Computed values

Compound & Symmetry & Case & Theory & Electronic density of states near the Fermi level (within about 0.2 eV) [states/eV per atom] \\
\hline
Nb$_6$Ru$_7$(10$\bar{1}$1) surface & No. 166 & 4.4 Å thick & r2SCAN+SOC & 0.985 \\